Calculations on Cu$_2$RbI$_3$ in Cmcm with r²SCAN+rVV10 yield an energy above hull of 11 meV/atom, a cohesive energy of 2.93 eV/atom, a density of 4.97 g/cm³ and a formation energy with spin-orbit coupling of -0.674 eV/atom.

With r2SCAN, we obtain for BeTe in F-43m (at 300 K) a lattice thermal conductivity of 78 W/(m K), an isotopically pure lattice thermal conductivity of 150 W/(m K), a lattice thermal conductivity in 100 nm grains of 27 W/(m K), a lattice thermal diffusivity of 51 mm²/s, an isochoric heat capacity of 1.52 MJ/(m³ K) and a heat capacity weighted anharmonic linewidth percent of frequency of 0.23.

With r2SCAN, we obtain for Al$_4$InS$_7$ in Pmn2$_1$ a mean phonon frequency (In) of 85 cm-1, a mean phonon frequency (Al) of 328 cm-1 and a mean phonon frequency (S) of 250 cm-1.

With r2SCAN, we obtain for RbOH·H$_2$O in Cmc2$_1$ a mean on site force constant (Rb) of 38 N/m, a mean on site force constant (O) of 382 N/m and a mean on site force constant (H) of 226 N/m.

With r²SCAN+rVV10 and r²SCAN, we obtain for Ba2TeSe2 in I4/mmm a strongest infrared line of 116 cm-1, a strongest infrared line's intensity of 660 km/mol, a total infrared intensity of 1223 km/mol and a highest polar longitudinal frequency of 190 cm-1.

Calculations on Cu4In3AlSe8 in P1 with r2SCAN yield an electron Frohlich coupling of 0.118, an electron polaron binding of 3.1 meV, an electron polaron mass of 0.061 m_e, a hole Frohlich coupling of 0.369, a hole polaron binding of 9.9 meV and a mean longitudinal polar phonon of 27 meV.

Calculations on holes in CrAg$_6$SiO$_8$ in I4$_1$/amd with HSE06+SOC yield a highest power factor over relaxation time (300 K) of 4.4 ×10¹⁰ W/(m K² s), a highest power factor over relaxation time (600 K) of 10 ×10¹⁰ W/(m K² s) and a highest power factor over relaxation time (900 K) of 13 ×10¹⁰ W/(m K² s).

Calculations on CrCuS$_2$ in R3m with r2SCAN yield a mean on site force constant (Cu) of 68 N/m, a mean on site force constant (Cr) of 178 N/m and a mean on site force constant (S) of 153 N/m.

With r²SCAN+SOC, we obtain for K3MnCrO8 in R3m (remark: The undoped crystal's own electrons and holes change the coefficient by 10 μV/K or more up to 10¹⁹ per cm³ at 900 K, and the second set's often at heavier doping and lower temperature too. Those values hang on the gap, and on giving electrons and holes the same relaxation time. r2SCAN usually makes a gap too narrow. HSE06 gives these bands a gap of 2.05 eV) a undoped carriers of each sign (600 K) of 1e+17 per cm³ and a undoped carriers of each sign (900 K) of 5.4e+18 per cm³.

Calculations on holes in AsTeSe3 in P21/m with r²SCAN+SOC (remark: The undoped crystal's own electrons and holes change the coefficient by 10 μV/K or more up to 10²¹ per cm³ at 300 K, up to 10²¹ at 600 K and up to 10²¹ at 900 K, and the second set's often at heavier doping and lower temperature too. Those values, of which some even have their sign reversed, hang on the overlap, and on giving electrons and holes the same relaxation time. r2SCAN can close a real gap. HSE06 gives these bands no gap) yield a Seebeck coefficient at 300 K (doping 1e+18 per cm³) of 1 μV/K, a Seebeck coefficient at 300 K (doping 1e+19 per cm³) of 1 μV/K, a Seebeck coefficient at 300 K (doping 1e+20 per cm³) of 1 μV/K and a Seebeck coefficient at 300 K (doping 1e+21 per cm³) of 0 μV/K.

With r2SCAN, we obtain for C40 CrSi$_2$ (for T = 600 K) a lattice thermal conductivity of 13 W/(m K), an isotopically pure lattice thermal conductivity of 14 W/(m K), a lattice thermal conductivity in 100 nm grains of 11 W/(m K), a lattice thermal diffusivity of 4.0 mm²/s, an isochoric heat capacity of 3.38 MJ/(m³ K) and a heat capacity weighted anharmonic linewidth percent of frequency of 0.77.

With r²SCAN+SOC, we obtain for holes in In$_2$BiTe$_4$ in P4/nnc (remark: The undoped crystal's own electrons and holes change the coefficient by 10 μV/K or more up to 10¹⁸ per cm³ at 900 K, and the second set's often at heavier doping and lower temperature too. Those values hang on the gap, and on giving electrons and holes the same relaxation time. r2SCAN usually makes a gap too narrow. HSE06 gives these bands a gap of 1.17 eV) a Seebeck coefficient at 900 K (doping 1e+18 per cm³) of 507 μV/K, a Seebeck coefficient at 900 K (doping 1e+19 per cm³) of 439 μV/K, a Seebeck coefficient at 900 K (doping 1e+20 per cm³) of 248 μV/K and a Seebeck coefficient at 900 K (doping 1e+21 per cm³) of 81 μV/K.

Calculations on half-Heusler SnPdTi (for T = 300 K) with r2SCAN yield a cubic forces at classical thermal displacements percent of harmonic of 16, a four phonon percent of heat carrying phonons scattering of 5 and a tunnelling percent of conductivity of 0.00.

Calculations on AgO in P21/c with r2SCAN (remark: without LO-TO splitting) yield a top optical phonon of 543 cm⁻¹.

Calculations on RbCdBr3 in Pnma (at 300 K) with r²SCAN+rVV10 yield a lattice thermal conductivity within one 100 nm grain (a) of 0.50 W/(m K), a lattice thermal conductivity within one 100 nm grain (b) of 0.86 W/(m K) and a lattice thermal conductivity within one 100 nm grain (c) of 0.41 W/(m K).

Calculations on Sn$_2$Sb$_2$Se$_5$ in P$\bar{3}$m1 with r²SCAN+rVV10 yield a rms displacement at 298 K (Sn, c) of 0.147 Å, a rms displacement at 298 K (Sn, perpendicular to c) of 0.112 Å, a rms displacement at 298 K (Sb, c) of 0.157 Å, a rms displacement at 298 K (Sb, perpendicular to c) of 0.128 Å, a rms displacement at 298 K (Se, c) of 0.130 Å and a rms displacement at 298 K (Se, perpendicular to c) of 0.103 Å.